Formula, Symmetry, Case, Theory, Remark, Result
orthorhombic GeS2, Fdd2, "As on Ge's site, site 8a at 0 0 0", DD-RSH-CAM, -, charge-state transition level (+/0) referenced to the VBM 2.25 eV; charge-state transition level (+/0) under the CBM 2.12 eV; charge-state transition level (0/-) referenced to the VBM 2.61 eV; charge-state transition level (0/-) under the CBM 1.77 eV
C-type scandium(III) oxide, -, "Mn incorporated on the Sc sublattice, site 24d at 0.29 0 0.25, in the growth that favours it most", r2SCAN with HSE06 band edges, -, E_form (EF at midgap) 0.39 eV
fergusonite terbium orthotantalate, -, "native Tb interstitial, in the growth that favours it most", r2SCAN with HSE06 band edges, further charges may be stable, energy of formation for net charge +3 with the electron chemical potential at the VBM -6.02 eV; energy of formation for net charge +2 with the electron chemical potential at the VBM -2.31 eV; energy of formation for net charge +1 with the electron chemical potential at the VBM 1.76 eV; energy of formation for net charge 0 with the electron chemical potential at the VBM 6.49 eV
MgHf2O5, "Cmcm, #63", "Cl incorporated on the O sublattice, site 4c at 0 0.77 0.25", HSE, further charges may be stable, charge-state transition level (+/0) referenced to the VBM 5.40 eV; charge-state transition level (+/0) under the CBM 1.05 eV; charge-state transition level (0/-) referenced to the VBM 5.91 eV; charge-state transition level (0/-) under the CBM 0.55 eV